We ran HSE on a V_O–La complex (2 La in place of 2 Hf adjacent to the vacancy) near the HfO2/InGaZnO4 interface (both amorphous) (within non-crystalline HfO2, 0.0 Å from interface no. 1) (remark: one site in one model; includes a wider rearrangement of the stack; a lower structure may be missing; a hybrid's energy for a metal is a doubtful reference; not checked against measurements) and found that its passivation reaction energy (negative if exothermic) exchanging atoms with double hcp La and hcp Hf (Fermi level at mid-gap of amorphous InGaZnO4) is 4.02 eV.